Calculated properties

With GGA-PBE, we obtain for a neutral vacant Cl site (Va_Cl) (site 1 of 2) in tetragonal CsAuCl3 perovskite (space group I4/mmm) (30-atom supercell) (remark: doubtful) a net spin moment of the cell of 0.112 μB and a largest spin moment on one atom of 0.031 μB.

With HSE06@PBE, we obtain for AlB2N3(100) (space group I-4m2) (8.1 Å thin film) an electron affinity of 3.6 eV.